DFT results

(101) surface of α-cristobalite SiO$_2$ with a single-silanol density of 4.9 nm⁻², etch step (*O)SiF(CH3)2 + HF(g) + NH3(g) → *OH + NH3(g) + SiF2(CH3)2(g) (HF breaking the last Si-O back bond, with NH3 as the proton's relay), simulation box with 1.63 nm² in-plane area; HSE06-D3(BJ)//r2SCAN+rVV10 with a ωB97M-V cluster correction (remark: not checked against measurements; a proton is already shared or passed in the adsorbed state); co-adsorption energy of the two reactant molecules (negative if bound) -1.72 eV
β-Si$_3$N$_4$(0001) terminated with 6.0 NH$_2$ and 6.0 NH groups per nm², reaction N-Ta(NtBu)(NEt2)2* + NH3 + NH3 → N-Ta(NtBu)(NH2)(NEt2)* + HNEt2 + NH3 (co-reactant's ligand exchange; following N-H* + Ta(NtBu)(NEt2)3 → N-Ta(NtBu)(NEt2)2* + HNEt2; the grafted Ta is bonded to one NH of the surface), simulation box cross-sectional area: 1.50 nm2; RPBE//r2SCAN+rVV10 (remark: not checked against measurements); co-adsorption energy of both molecules before reaction, negative if bound -0.17 eV; energy of the separated products relative to the separated reactants -0.62 eV; reaction energy from separated reactants to separated products at the most favorable site found -0.56 eV; relative energy of the adsorbed product state before desorption (separated reactants = 0) 0.75 eV; combined desorption energy of both gaseous products -1.38 eV